Simulation summary

| Compound | Symmetry | System | Functional | Remark | Density of states within about 0.2 eV of the Fermi level [states/eV per atom] |
|---|---|---|---|---|---|
| Ba2MgSn6 | P-3m1 | (10-10) surface, 6.0 Å film | GGA-PBEsol | doubtful | 0.422 |
| AgMgZn2(1 0 0) surface | I-4m2 | 4.1 Å thick | MGGAC | doubtful | 0.312 |
| CoNi5Zn6(0 1 0) surface | Cmmm | 17.4 Å thick | r²SCAN | - | 0.440 |
| MgTaGe | P4/nmm | (001) surface, 14.0 Å film | vdW-DF3-opt2 | - | 0.599 |
| Cu2Pd2Sn(1 1 0) surface | C2/m | 10.1 Å thick | GGA-PBEsol | doubtful | 0.427 |
| C2P2TiV3(11-20) surface | P3m1 | 6.1 Å thick | HSE | - | 0.344 |
| ScPdAu4 | - | (010) film, about 9 Å thick (on the ordered crystal's own axes), with Ag for the outermost Au | vdW-DF3-opt2 | - | 0.518 |
| AsSTh | P4/nmm | - | GGA-PBEsol | - | 0.353 |
| Mo6Nb3W(0 1 0) surface | P21/m | 8.9 Å thick | HSE12s | - | 0.607 |
| VMo | - | (001) film, about 12 Å thick ({100} on the underlying cubic axes), with Re for the outermost Mo | GGA-PBEsol | - | 1.060 |
| Mo6V(0001) surface | R-3m | 12.6 Å thick | SCAN+rVV10 | - | 0.802 |
| Hf4C3N | P4/mmm | - | rev-vdW-DF2 | - | 0.173 |